First-principles data

AlHF2(ads) → AlHF(ads) + F(ads) on the Ru(0001) surface by harmonic transition-state theory on r²SCAN+rVV10//rev-vdW-DF2 (remark: the same calculation in rev-vdW-DF2 missed its lab check on barriers) → log10 k_fwd (s⁻¹) at 200 °C 2.5, log10 k_fwd (s⁻¹) at 300 °C 4.4, log10 k_fwd (s⁻¹) at 400 °C 5.7, log10 k_b (s⁻¹ per site, unit coverages) at 300 °C 11.3, log10 of the reaction probability per gas-surface collision at 300 °C 0.0